Simulation summary

Task: estimate the HSE12s result for a tetragonal AgCd2AlO4(100) slab in I-42m, #121 (12.6 Å thick layer) (remark: doubtful: this k-mesh is coarse for a metal).
Answer: ionization potential 7.7 eV

Task: estimate the BEEF-vdW result for a monoclinic HgZn3Te4(010) slab in Cm, #8 (6.5 Å thick layer).
Answer: electron affinity (EA) 4.0 eV

Task: estimate the PBEsol result for a neutral Ni vacancy (site 3 of 3) in tetragonal PtNi5Al6 in P4/mmm, #123 (48-atom host supercell).
Answer: electronic DOS in a window of about ±0.4 eV centered on the Fermi energy 0.414 states/eV per atom

Q: What does r2SCAN give for a rhombohedral NaAcTe2(11-20) slab in R-3m, #166 (9.4 Å thick layer)?
A: The electron affinity (EA) is 2.6 eV.